First-principles data

At the r2SCAN+rVV10 level, MgGeN2 (100) [Pna21] grown on TbAsO4 (110) [I41/amd] shows a work of interfacial separation of 1.72 J m-2, a minimum interfacial distance of 1.74 angstrom and a potential step due to the interface dipole of -1.20 eV.